Calculated properties

Within r2SCAN, an O atom (bonded to 4 Zn at 1.96 to 2.19 Å) in amorphous oxide of In and Zn in the atomic ratio 1:5 (defect-free, quenched sample 6) (remark: such values missed their lab check; a learned potential made the glass) is found to have a C_Q (e²qQ/h) of ¹⁷O of -2.09 MHz and an EFG asymmetry parameter η of 0.51. Within HSE06, a chlorine-on-oxygen substitution paired with an oxygen self-interstitial (Cl_O–O_i) in alpha-Al2O3 in R-3c (charge 0, spin 1/2, about C1 symmetry, nucleus: Al with 7 O at 1.87 to 2.18 Å, 1.95 Å from the atom with the most spin) (remark: this charge is never the stable one; the isotropic part lacks core polarization) is found to have an isotropic component of the aluminum-27 hyperfine interaction of -30.5 MHz and an axial part b of the aluminum-27 hyperfine interaction (A∥ = A_iso + 2b) of -0.81 MHz. Within a mean-field microkinetic model on RPBE//rev-vdW-DF2 (worse than guessing on published processes), thermal ALD of Mo on Mo(111) from MoCp(CO)2(NO), then O2, then H2 (doses: 10 Pa for 2 s then 100 Pa for 10 s then 100 Pa for 10 s, with 5 s purges) (remark: this model missed its lab check; the precursor already loosens a ligand as it lands; the model has no sink for the precursor's carbon, so any that stays limits growth; saturation is unsure, as dense layers rebuild the surface; the window has gaps; near this end, the outcome rests on a by-product's vapour pressure, which is very unsure; near this end, the cycles swing, perhaps falsely, and their mean is taken) is found to have a lower limit of the ALD temperature window (scanned from 50 to 400 °C) of 325 °C. A free-standing 0.7 nm thick (01-11) film of Ta2N in P-3m1 (9 atomic layers, both faces Ta-terminated and cut 0.18 Å above the next N layer, 300 K, current along [2-1-10]) was studied in PBEsol on rescaled r2SCAN geometries (remark: not checked against measurements), where its width-normalized ballistic conductance equals 4.36 G₀/nm, its G_ballistic/A equals 0.483 ×10¹⁵ S/m², its Sharvin conductance per unit area relative to the bulk value equals 0.698 and its ratio of electrical conductivity to that of the bulk for a common constant relaxation time equals 0.512. A Zn atom (bonded to 4 O; to 5 O without the defect; 2.81 Å from the defect) at interstitial H (charge +1; as a hydroxyl; nearest metals Ga at 2.4 Å, Ga at 2.5 Å, Zn at 2.8 Å, In at 3.4 Å and Zn at 3.5 Å) in amorphous In-Ga-Zn-O (In:Ga:Zn = 1:3:6) was studied in HSE06 on r2SCAN geometries (remark: such values missed their lab check; a learned potential made the glass), where its nuclear quadrupole coupling constant C_Q of ⁶⁷Zn equals -28.1 MHz. Within r2SCAN with half a core hole, an O atom (neighbours Ga at 1.81 Å (which has 4 O), In at 2.11 Å (5 O), In at 2.18 Å (5 O)) in amorphous In-Ga-Zn-O (In:Ga:Zn = 2:3:1) (defect-free, quenched sample 7, 1 eV broadening, energy scale calibrated to ZnO's measured peak) (remark: not checked against measurements; a learned potential made the glass) is found to have a peak absorption cross section at the oxygen K edge (1st peak out of 2) of 0.99 Mb and an absolute height of the 2nd of 2 peaks in the oxygen K-edge absorption spectrum of 0.99 Mb. Within PBEsol, polar orthorhombic (Pca21) HfO2 with Y on 6.25% of the cation sites and P on 6.25% of the cation sites (stress-free, one quasi-random Hf28Y2P2O64 cell, single domain, axis 1 the long one and 3 along the polarization as counted from fluorite) (remark: not checked against measurements) is found to have a stiffness tensor element c44 of 53 GPa, a stiffness tensor element c55 of 37 GPa and a stiffness tensor element c66 of 75 GPa. Within optB88-vdW//rev-vdW-DF2, cyclic CH(CH3)CH2CH2CH2CH2 adsorbed on the Si-terminated HfSi(210) surface (lattice parameters b < c < a) (remark: the same calculation in rev-vdW-DF2 missed its lab check on binding energies) is found to have a harmonic-oscillator adsorption free energy at 10 Pa, 200 °C of 0.48 eV, a harmonic-oscillator adsorption free energy at 10 Pa, 300 °C of 0.73 eV and a harmonic-oscillator adsorption free energy at 10 Pa, 400 °C of 0.98 eV.